DFT results

[optB86b-vdW] Bi2Te3 in No. 166, ultrathin sheet, 1 layer: electron affinity (EA) = 4.5 eV; vs expt.: Bi2Te3 (R-3m): electron affinity = 5.2 eV
[PBEsol] SrCd2Sb2 in No. 164, (11-20) facet, 4.8 Å film: electron affinity (EA) = 3.0 eV
[PBEsol] beta-MnO2 in P42/mnm, (100) surface, 4.5 Å film (remark: not the ground state): electron affinity (EA) = 6.6 eV; vs expt.: MnO2 (β, P42/mnm): electron affinity = 5.29 eV (pyrolytic, high vacuum after heat treatment)
[r2SCAN] monoclinic HfO2 in P21/c, (010) surface, 5.2 Å film: electron affinity (EA) = 1.6 eV; vs expt.: HfO2 (phase not stated): electron affinity = 2.7 eV
[PBEsol+D3(BJ)] Sn2S3Se in Pm, sheet, 1 layer (remark: doubtful): electron affinity (EA) = 5.1 eV
[PBE] ordered Cd0.5Zn0.5Te in No. 31, (100) facet, 4.5 Å film: electron affinity (EA) = 3.2 eV
[HSEsol] CdPbSeTe in P3m1, (11-20) surface, 11.6 Å film: electron affinity (EA) = 3.6 eV
[HSE06@PBE] InGaAlN3 in No. 156, (11-20) facet, 9.9 Å film: electron affinity (EA) = 4.2 eV
[PBEsol] cubic Ag2O, (111) facet, 5.4 Å film: electron affinity (EA) = 4.7 eV
[PBEsol] AlBAs2 in No. 160, (11-20) facet, 3.7 Å film: electron affinity (EA) = 4.1 eV
[PBE] ScInN2 in C2/m, (100) surface, 13.6 Å film: electron affinity (EA) = 2.5 eV
[PBEsol] alpha-GeTe in R3m, (11-20) surface, 4.2 Å film: electron affinity (EA) = 4.1 eV; vs expt.: GeTe (R3m): electron affinity = 4.2 eV (2e+20 carriers per cm³, from Al-Al2O3-GeTe junction, tunnelling)
[PBE+D3(BJ)] ordered AlP0.8As0.2 in No. 44, (100) facet, 7.8 Å film: electron affinity (EA) = 4.2 eV
[PBE] Li2ClF in No. 123, (110) facet, 4.8 Å film (remark: doubtful: the cells may differ in a second way, such as a distortion that only some of them made, so their differences needn't come from the stated change): electron affinity (EA) = 1.4 eV
[r2SCAN+D4] InS in No. 12, ultrathin sheet, 3 layers: electron affinity (EA) = 3.7 eV
[PBE0+D4] InGaZnO4 in R3m, (11-20) surface, 5.0 Å film (remark: doubtful: the cell's symmetry or starting geometry may have kept it from a lower structure): electron affinity (EA) = 3.9 eV
[LDA] AlSb, (110) facet, 8.8 Å film: electron affinity (EA) = 4.3 eV; vs expt.: electron affinity = 3.65 eV (single crystal, (110) face, photoelectric threshold minus gap)
[revTPSS] ordered In0.5Al0.5Se, ultrathin sheet (remark: doubtful): electron affinity (EA) = 4.0 eV
[PBEsol+U] TiO2(B), (100) facet, 11.5 Å film: electron affinity (EA) = 4.0 eV; vs expt.: TiO2 (phase not stated): electron affinity = 4.1 eV (from conduction band minimum versus vacuum)
[PBE] TlBiSe2 in No. 166, (11-20) facet, 8.6 Å film: electron affinity (EA) = 3.5 eV
[PBE+D4] beta-GaSe, ultrathin sheet, 2 layers: electron affinity (EA) = 4.1 eV; vs expt.: GaSe (phase not stated): electron affinity = 3.35 eV
[PBEsol] ordered CsCl0.5Br0.5 in No. 166, (10-10) facet, 7.4 Å film: electron affinity (EA) = 1.4 eV
[LDA] orthorhombic Ta3N5, (001) facet, 10.2 Å film: electron affinity (EA) = 3.8 eV
[PBE] ordered W0.5Mo0.5Te2 in No. 12, ultrathin sheet, 2 layers: electron affinity (EA) = 3.7 eV
[HSE06] ordered SrHf0.5Zr0.5O3 in No. 87, (100) facet, 8.6 Å film: electron affinity (EA) = 1.8 eV
[PBE] YScInN3 in No. 107, (110) facet, 9.5 Å film: electron affinity (EA) = 3.0 eV
[HSE06@PBE] 2H-SiC in P63mc, (10-10) surface, 10.7 Å film, hydrogen-capped: electron affinity (EA) = 1.8 eV
[PBE] ordered Hg0.8Zn0.2Te in No. 119, (100) facet, 7.0 Å film: electron affinity (EA) = 4.2 eV
[PBE] TiSi3C4 in No. 156, (11-20) facet, 7.8 Å film: electron affinity (EA) = 4.1 eV
[rev-vdW-DF2] As2Se3 in No. 12, ultrathin sheet, 1 layer: electron affinity (EA) = 4.5 eV
[PBE] zinc-blende Si0.5Ge0.5, (110) facet, 5.9 Å film, hydrogen-capped: electron affinity (EA) = 3.2 eV
[MS2] TaVO5 in No. 11, (010) facet, 9.3 Å film: electron affinity (EA) = 5.1 eV